Calculated properties

[r²SCAN+rVV10] Ba7Sb3O2 (I4/mmm): ħω_p = 1.79 eV, r.m.s. Fermi speed = 3.20 ×10⁵ m/s, figure of merit ρ0λ = 51.4 ×10⁻¹⁶ Ω m², smallest intraband plasma frequency = 1.19 eV, maximum Drude plasma frequency = 2.03 eV, ρλ product along the best axis = 40.2 ×10⁻¹⁶ Ω m²
[DFT-r2SCAN] Cu2CoSnSe4 (I-42m): minimum Cu–Se interatomic distance = 2.40 angstrom, minimum Co–Se interatomic distance = 2.41 angstrom, minimum Sn–Se interatomic distance = 2.59 angstrom
[r²SCAN+U] Ba3Sr5Cu4Co4O24 (Cm): 2p-projected electron count per O site in the occupied bands = 5.0, DOS-weighted average of E − EF over occupied O 2p states = -2.19 eV
[DFT-HSE06] Tl2CeGeS4 (P2/m): calculated Eg = 0.93 eV
[DFT-r2SCAN] Rb2Ga2Sb2O7 (P-3m1): mean Bader effective charge QB of Rb = 0.87 e, mean Bader effective charge QB of Ga = 1.96 e, mean Bader effective charge QB of Sb = 1.83 e, mean Bader effective charge QB of O = -1.33 e
[DFT-r2SCAN] FeCo14Ni (Amm2): ħω_p = 6.14 eV, r.m.s. Fermi speed = 5.23 ×10⁵ m/s, figure of merit ρ0λ = 10.3 ×10⁻¹⁶ Ω m², smallest intraband plasma frequency = 6.07 eV, maximum Drude plasma frequency = 6.26 eV, ρλ product along the best axis = 9.90 ×10⁻¹⁶ Ω m²
[r²SCAN+rVV10] C11H10Cl4N2Pd (P-1): 2p-projected electron count per C site in the occupied bands = 2.8, normalized first moment of the occupied C 2p projected density of states about the VBM = -5.32 eV, 3p-projected electron count per Cl site in the occupied bands = 5.3, normalized first moment of the occupied Cl 3p projected density of states about the VBM = -2.19 eV
[r²SCAN+rVV10] platinum aluminum oxide (Pt3AlO8) (R-3m): CIELAB lightness L* = 51, CIELAB a* = -2, color parameter b* = -8, CIE 1976 a,b chroma = 8
[r²SCAN+rVV10] sodium plutonium titanium telluride (Na3PuTi2Te6) (C2/m): mean Bader atomic volume of sodium = 10.0 Å^3, mean Bader atomic volume of plutonium = 22.8 Å^3, mean Bader atomic volume of titanium = 12.3 Å^3, mean Bader atomic volume of tellurium = 44.3 Å^3
[r²SCAN+U] AgBiCo2F8 (Cmmm): Pugh's ratio B/G = 5.26, speed of longitudinal sound waves = 4.25 km/s, transverse sound velocity = 1.66 km/s, average sound velocity = 1.88 km/s, θD = 229 K, κph,min = 0.71 W/mK
[DFT-r2SCAN] Y2P4O13 (C2221): ΔE(VB1–VB2) = 0.00 eV
[r²SCAN+rVV10] Ba-Bi compound Ba5Bi3 (P63/mcm): incompressibility = 27 GPa
[r²SCAN shifted to the HSE06 gap] BiSF (P63mc): calculated blueshift of the absorption onset from the bandgap = 0.34 eV, photon energy hν at the 10 per micron onset of direct absorption = 3.09 eV, α_dir(589 nm) = 0.00 per μm, ideal PCE at 0.5 μm absorber thickness (direct transitions only) = 7.3 %
[r²SCAN+U] barium nickel tin oxide (Ba3NiSn2O9) (P-3m1): net magnetic moment μ = 0.00 μB/atom
[DFT-r2SCAN] V-W-Ir compound V2WIr5 (Pbam): mean Bader atomic volume of vanadium = 8.7 Å^3, mean Bader atomic volume of tungsten = 13.5 Å^3, mean Bader atomic volume of iridium = 16.3 Å^3
[DFT-HSE06] C10H14O2 (P21/c): calculated Eg = 4.40 eV
[r²SCAN+rVV10 shifted to the HSE06 gap] C15H18Cl2S2 (C2/c): photon energy hν at the 1 per micron onset of direct absorption = 4.46 eV, calculated blueshift of the absorption onset from the bandgap = 0.05 eV, photon energy hν at the 10 per micron onset of direct absorption = 4.60 eV, α_dir(589 nm) = 0.00 per μm, ideal PCE at 0.5 μm absorber thickness (direct transitions only) = 0.0 %
[r²SCAN+rVV10] TlNpSe2Cl (P21/m): Vzz(Tl) = -3.80 ×10²¹ V/m², quadrupole asymmetry parameter for thallium = 0.33, Vzz(Cl) = 4.37 ×10²¹ V/m², quadrupole asymmetry parameter for chlorine = 0.25, Cl quadrupolar coupling constant CQ (absolute value) = 8.64 MHz, highest NQR transition frequency for Cl = 4.36 MHz
[DFT-r2SCAN] Sr-Ag-Al compound Sr2Ag7Al12 (P-6): mean Bader effective charge QB of Sr = 1.35 e, mean Bader effective charge QB of Ag = -1.96 e, mean Bader effective charge QB of Al = 0.92 e
[DFT-r2SCAN] BaAu11Zn (C2/m): interband contribution to ε2 at 0.5 eV = 80, interband contribution to ε2 at 0.75 eV = 55, interband contribution to ε2 at 1 eV = 43, interband contribution to ε2 at 1.25 eV = 36, interband contribution to ε2 at 1.5 eV = 23, interband contribution to ε2 at 2 eV = 11
[DFT-r2SCAN] Fe2NiSi (I4/mmm): mean Bader atomic volume of iron = 10.4 Å^3, mean Bader atomic volume of nickel = 11.3 Å^3, mean Bader atomic volume of silicon = 12.4 Å^3
[DFT-r2SCAN] Mg-Ni-Ir-Ga compound MgNiIr4Ga2 (P4/mmm): elastic constant C11 = 404 GPa, elastic constant C12 = 126 GPa, elastic constant C13 = 173 GPa, elastic constant C33 = 342 GPa, elastic constant C44 = 138 GPa, elastic constant C66 = 86.0 GPa
[r²SCAN+rVV10] PtAgBi2 (P-3m1): elastic constant C11 = 118 GPa, elastic constant C12 = 81.5 GPa, elastic constant C13 = 61.1 GPa, elastic constant C33 = 129 GPa, elastic constant C44 = 28.3 GPa, elastic constant C14 = 6.7 GPa
[r²SCAN+rVV10] cesium potassium indium chloride (CsK2InCl4) (P2/m): E_above_hull = 75 meV atom⁻¹, energy of cohesion = 3.25 eV per atom, density ρ = 2.92 g/cm^3
[r²SCAN+rVV10] calcium scandium telluride (CaSc4Te6) (Cmcm): Ca 3d partial density of states at the Fermi level per eV per Ca atom = 0.076, Sc 3d partial density of states at the Fermi level per eV per Sc atom = 1.05, Te 5s partial density of states at the Fermi level per eV per Te atom = 0.004, Te 5p partial density of states at the Fermi level per eV per Te atom = 0.064
[r²SCAN+rVV10] Cs3Li2Br3Cl2 (I4/mmm): in-plane (ab) hole effective mass = 1.4 m_0
[DFT-HSE06] Gd3CO2 (Immm): calculated Eg = 0.00 eV
[DFT-r2SCAN] magnesium nickel zinc boride (Mg2Ni5ZnB2) (P4/mbm): Vzz(Mg) = -0.41 ×10²¹ V/m², quadrupole asymmetry parameter for magnesium = 0.70, Mg quadrupolar coupling constant CQ (absolute value) = 1.99 MHz, highest NQR transition frequency for Mg = 0.553 MHz, Vzz(Zn) = 0.34 ×10²¹ V/m², quadrupole asymmetry parameter for zinc = 0.00
[DFT-r2SCAN] Ta-Nb-Pt compound Ta2Nb5Pt (I4/mmm): V/N = 17.5 Å³ per atom
[DFT-r2SCAN] magnesium zirconium antimonide (MgZr6Sb2) (P-62m): bulk resistivity times mean free path along the axis where the product is largest = 40.2 ×10⁻¹⁶ Ω m²
[DFT-r2SCAN] Ti-Rh-Zn compound Ti5Rh6Zn (Immm): shear modulus = 65.0 GPa, Young's modulus E = 176 GPa, ν = 0.35, density ρ = 8.82 g/cm^3, hydrostatic bulk modulus = 201 GPa, elastic anisotropy (universal index) = 0.46
[DFT-r2SCAN] nickel cobalt manganese telluride (NiCo2MnTe6) (R3): E_f = -0.16 eV per atom